| crystal | space group | case | functional | result | expt. |
|---|---|---|---|---|---|
| Ti8O9 | C2/m | no spin | r2SCAN | theoretical density 5.22 g/cm3; cohesion energy 6.46 eV atom⁻¹; DOS(EF) 0.38 per eV per atom | - |
| BaAg2HgF6 | Cmmm | - | r2SCAN | theoretical density 5.91 g/cm3; energy above the convex hull of competing phases 110 meV/atom; cohesion energy 3.43 eV atom⁻¹ | - |
| WMo | Fd-3m | - | r2SCAN | theoretical density 14.73 g/cm3; energy above the convex hull of competing phases 6 meV/atom; cohesion energy 6.80 eV atom⁻¹; DOS(EF) 0.50 per eV per atom | - |
| ScHfSb | P4/nmm | - | r2SCAN+rVV10 | theoretical density 8.46 g/cm3; energy above the convex hull of competing phases 12 meV/atom; cohesion energy 5.34 eV atom⁻¹; DOS(EF) 0.81 per eV per atom | - |
| Cd4GeSe6 | Cc | - | r2SCAN+rVV10 | theoretical density 5.69 g/cm3; energy above the convex hull of competing phases 1 meV/atom; cohesion energy 2.93 eV atom⁻¹ | density 5.57 g/cm³ (monoclinic, directly measured density) |
| Y2MgGa2 | P4/mbm | - | r2SCAN | theoretical density 4.86 g/cm3; energy above the convex hull of competing phases 18 meV/atom; cohesion energy 3.76 eV atom⁻¹; DOS(EF) 0.58 per eV per atom | - |
| HfCoGe | Pnma | - | r2SCAN | theoretical density 11.35 g/cm3; energy above the convex hull of competing phases -75 meV/atom; cohesion energy 5.62 eV atom⁻¹; DOS(EF) 0.41 per eV per atom | - |
| chalcopyrite CdSiSb2 | - | - | r2SCAN+rVV10 | theoretical density 5.33 g/cm3; energy above the convex hull of competing phases 79 meV/atom; cohesion energy 2.90 eV atom⁻¹ | - |